{"compound": "ordered Ga0.25Al0.75P0.75As0.25", "system": "(11-20) slab, thickness: approx. 10 Å, indexing: ordered cell, substitution: Sb for outermost As", "method": "DFT (PBEsol)", "CBM depth below vacuum [eV]": 3.99}
{"compound": "Co3 Ga1 Zr8", "space_group": "P422", "method": "r2SCAN meta-GGA", "B0 [GPa]": 119}
{"compound": "Hf6 N1 Zr2", "space_group": "Fm-3m", "system": "Pb_{Hf}, 1 in every 24 substituted", "method": "r2SCAN meta-GGA", "remark": "doubtful", "ΔE_sub [eV]": 0.39}
{"compound": "Cd4HgSe2Te3", "space_group": "R3m", "method": "DFT (PBEsol)", "volume per atom [A^3/atom]": 31.8}
{"compound": "Hf6CN", "space_group": "P-31c", "system": "Pb substituting for Hf, 1 in 24", "method": "r2SCAN meta-GGA", "ΔE_sub [eV]": 1.98}
{"compound": "CrIr4", "space_group": "I4/m", "system": "(001) surface, 5.7 Å film", "method": "r2SCAN meta-GGA", "surface energy σ [J/m2]": 2.84}
{"compound": "stannous sulfide(110) slab", "space_group": "P4/nmm", "system": "8.8 Å thick film", "method": "r2SCAN meta-GGA", "surface energy σ [J/m2]": 0.21}
{"compound": "Al1 Co2 Mo1(110) slab", "space_group": "P4/mmm", "system": "9.5 Å thick film", "method": "r2SCAN meta-GGA", "near-Fermi-level density of states (DOS, window half-width ≈ 0.2 eV) [states/eV per atom]": 0.824}
{"compound": "Al1 Ir2 Sb1 Ta2(110) slab", "space_group": "I-42d", "system": "6.4 Å thick film", "method": "DFT-LDA", "work function φ [eV]": 4.62}
{"compound": "Fe7 Mn1(100) slab", "space_group": "I4/mmm", "system": "9.9 Å thick film", "method": "BEEF-vdW", "net spin moment [μB/atom]": 2.17}
{"compound": "CuHgSI", "space_group": "Pna21", "system": "(010) surface, 12.5 Å film", "method": "HISS", "calculated Eg [eV]": 2.50}
{"compound": "Bi1 P4 S4 Sb3", "space_group": "P1", "method": "r2SCAN+rVV10", "volume per atom [A^3/atom]": 26.6}
{"compound": "Al1 Ru4 Ti5", "space_group": "P4/mmm", "method": "PET-MAD-S 1.6 (machine-learned potential)", "second-order elastic constant C44 [GPa]": 71.94, "ν (Hill average)": 0.273, "longitudinal acoustic velocity (polycrystalline average) [km s⁻¹]": 5.895, "polycrystalline transverse sound velocity [km s⁻¹]": 3.295, "elastic Debye temperature θD [K]": 444.4}
{"compound": "Al1 Cu3 Nb2", "space_group": "P63/mmc", "method": "BLYP", "near-Fermi-level density of states (DOS, window half-width ≈ 0.4 eV) [states/eV per atom]": 1.153, "largest on-site spin moment [μ_B]": 0.002}
{"compound": "Nb3 Ru5 Ti2", "system": "(100) slab, thickness ≈ 13 Å, indexed as {211} in the underlying cubic cell, Al substituted for the outermost Ru", "method": "r2SCAN meta-GGA", "work function φ [eV]": 4.37}
{"compound": "Pd1 Rh2 Si2", "space_group": "P4/mbm", "system": "C_{i}^0, 30-atom host supercell", "method": "HSE06 hybrid DFT", "near-Fermi-level density of states (DOS, window half-width ≈ 0.4 eV) [states/eV per atom]": 0.235}
{"compound": "Ca2 Cu1 Pd2(100) slab", "space_group": "Fdd2", "system": "7.2 Å thick film", "method": "DFT (PBEsol)", "surface energy σ [J/m2]": 1.18}
{"compound": "ordered Ta0.5Nb0.5As0.5P0.5(010) slab", "space_group": "Cm", "system": "5.1 Å thick film", "method": "DFT (PBEsol)", "work function φ [eV]": 4.59}
{"compound": "Al2 Ga1 P1 Sb2", "space_group": "P3m1", "system": "S_{P} (next to 3 Al and 1 Ga), 1 in every 6 substituted", "method": "HSE06 hybrid DFT", "calculated largest Eg near the Fermi energy [eV]": 0.265, "calculated HOMO-LUMO energy gap ΔEHL [eV]": 0.000}
{"compound": "Cd1 Mg2 N2", "space_group": "I4/mmm", "method": "HSE06 hybrid DFT", "remark": "doubtful", "calculated Eg [eV]": 0.55}
{"compound": "A15 Cr3Pt", "method": "r2SCAN meta-GGA", "near-Fermi-level density of states (DOS, window half-width ≈ 0.4 eV) [states/eV per atom]": 1.333}
{"compound": "Ca1 La2 Si2", "space_group": "P4/mbm", "system": "Ga_{Si}, 1 in every 12 substituted", "method": "DFT (PBEsol)", "ΔE_sub [eV]": 0.58}
{"compound": "Cs1 La1 Te2(11-20) slab", "space_group": "R3m", "system": "11.7 Å thick film", "method": "SevenNet-0 (machine-learned potential)", "surface energy σ [J/m2]": 0.36}
{"compound": "Br4 S1 Tl6", "space_group": "P4/mnc", "system": "Pb_{Tl} (site 1 of 2), 1 in every 24 substituted", "method": "r2SCAN meta-GGA", "remark": "doubtful", "net magnetic moment of the simulation cell (spin only) [μ_B]": 0.499, "largest on-site spin moment [μ_B]": 0.038}